Computed values

With optB88-vdW, we obtain for a (001) slab of intermetallic HfNi (approximately 8 Å thick) a D(E) averaged from about 0.2 eV below to about 0.2 eV above EF of 0.837 states/eV per atom.